Computed values

Within WC, ordered ZnIn0.5Ga0.5PO [Pm] (superlattice with 1/1 periodicity) is found to have a density of states within about 0.4 eV of the Fermi level of 0.109 states/eV per atom.

1T-HfTe2 [P-3m1] was studied in rVV10, where its density of states within about 0.4 eV of the Fermi level equals 0.284 states/eV per atom, its shear modulus (Hill average) equals 19.51 GPa, its Young's modulus (Hill average) equals 47.85 GPa, its elastic constant C11 equals 72.86 GPa, its elastic constant C12 equals 15.36 GPa and its elastic constant C13 equals 13.62 GPa.

AuAlZn [P4/mmm] (superlattice with 2/2 periodicity) was studied in DFT-PBEsol, where its density of states within about 0.4 eV of the Fermi level equals 0.331 states/eV per atom.

Within hybrid DFT (HSE06), HfTiW4N2 [P4mm] (1 + 1 superlattice) is found to have a density of states within about 0.4 eV of the Fermi level of 0.450 states/eV per atom.